Task: estimate the HSE06+D3(BJ) result for Bi5SbTe5Se [P3m1] (remark: doubtful: it includes the strain energy of another functional's geometry).
Answer: enthalpy of mixing ΔH_mix from the P3m1 end members Bi₆Te₅Se and Sb₆Te₅Se 8.601 meV per atom

Task: estimate the PBE+D4 result for BiSb₅Te₅Se [P3m1].
Answer: enthalpy of mixing ΔH_mix from the P3m1 end members Bi₆Te₅Se and Sb₆Te₅Se 13.56 meV per atom